Computed values

According to RPBE on r²SCAN geometries, vacancy-mediated migration of Mn in Ta₂AlC in No. 194 (occupying the Al lattice site, associated with a missing Al atom) (remark: the same calculation in r2SCAN missed its lab check) has a diffusion activation energy at constant vacancy concentration of 0.92 eV.
At the RPBE on r²SCAN geometries level, vacancy-mediated migration of Mo in vanadium aluminum carbide in No. 194 (occupying the Al lattice site, associated with a missing Al atom) (remark: the same calculation in r2SCAN missed its lab check) shows a diffusion activation energy at constant vacancy concentration of 1.21 eV.
According to PBEsol on r²SCAN geometries, vacancy-mediated migration of Pd in molybdenum phosphide in No. 187 (occupying the P lattice site, associated with a missing P atom) (remark: the same calculation in r2SCAN missed its lab check) has a diffusion activation energy at constant vacancy concentration of 1.69 eV.
According to RPBE on r²SCAN geometries, vacancy-mediated migration of Mo in titanium monosilicide in No. 62 (Ti-site substitution plus Ti vacancy, b < c < a cell convention) (remark: the same calculation in r2SCAN missed its lab check) has a diffusion activation energy at constant vacancy concentration of 3.35 eV.
According to RPBE on r²SCAN geometries, vacancy-mediated migration of Na in Nb₄N₃ in No. 139 (occupying the Nb lattice site, associated with a missing Nb atom) (remark: the same calculation in r2SCAN missed its lab check) has a diffusion activation energy at constant vacancy concentration of 3.38 eV.
At the r²SCAN level, vacancy-mediated migration of Os in vanadium nitride in No. 187 (occupying the V lattice site, associated with a missing V atom) (remark: this method missed its lab check) shows a diffusion activation energy at constant vacancy concentration of 2.29 eV.
At the RPBE on r²SCAN geometries level, vacancy-mediated migration of Zn in tantalum hemicarbide in No. 164 (occupying the Ta lattice site, associated with a missing Ta atom) (remark: the same calculation in r2SCAN missed its lab check) shows a diffusion activation energy at constant vacancy concentration of 2.69 eV.
At the RPBE on r²SCAN geometries level, K migration by the vacancy mechanism in Mo3Si in Pm-3n (on Mo's site, paired with a vacancy of Mo) (remark: the same calculation in r2SCAN missed its lab check) shows a diffusion activation energy at constant vacancy concentration of 1.75 eV.
At the r²SCAN level, vacancy-mediated migration of Sb in zirconium carbide in No. 225 (occupying the Zr lattice site, associated with a missing Zr atom) (remark: this method missed its lab check; a lower path may be missing) shows a diffusion activation energy at constant vacancy concentration of 2.70 eV.
According to PBEsol on r²SCAN geometries, vacancy-mediated migration of Mg in Ni₂Al₃ in No. 164 (occupying the Al lattice site, associated with a missing Al atom) (remark: the same calculation in r2SCAN missed its lab check; an upper bound) has a diffusion activation energy at constant vacancy concentration of 0.57 eV.
At the r²SCAN level, vacancy-mediated migration of Au in nickel disilicide in No. 225 (occupying the Si lattice site, associated with a missing Si atom) (remark: this method missed its lab check) shows a diffusion activation energy at constant vacancy concentration of 1.61 eV.
At the RPBE on r²SCAN geometries level, vacancy-mediated migration of Nb in rhodium silicide in No. 62 (substitutional on the Rh site, paired with a Rh vacancy, b < a < c setting) (remark: the same calculation in r2SCAN missed its lab check; may not be converged with the cell's size; an upper bound) shows a diffusion activation energy at constant vacancy concentration of 2.23 eV.
At the optB86b-vdW on r²SCAN geometries level, Y migration by the vacancy mechanism in Ti2CN in I41/amd (an ordered alloy, on Ti's site, paired with a vacancy of Ti) (remark: the same calculation in r2SCAN missed its lab check) shows a diffusion activation energy at constant vacancy concentration of 4.26 eV.
According to RPBE on r²SCAN geometries, vacancy-mediated migration of Sc in rhodium aluminide in No. 221 (occupying the Rh lattice site, associated with a missing Rh atom) (remark: the same calculation in r2SCAN missed its lab check; may not be converged with the cell's size; an upper bound) has a diffusion activation energy at constant vacancy concentration of 3.14 eV.
According to PBEsol on r²SCAN geometries, vacancy-mediated migration of Nb in hafnium diboride in No. 191 (occupying the Hf lattice site, associated with a missing Hf atom) (remark: the same calculation in r2SCAN missed its lab check; may not be converged with the cell's size) has a diffusion activation energy at constant vacancy concentration of 6.92 eV.
According to optB86b-vdW on r²SCAN geometries, vacancy-mediated migration of Ni in iridium monosilicide in No. 62 (substitutional on the Ir site, paired with an Ir vacancy, b < a < c setting) (remark: the same calculation in r2SCAN missed its lab check; an upper bound) has a diffusion activation energy at constant vacancy concentration of 2.70 eV.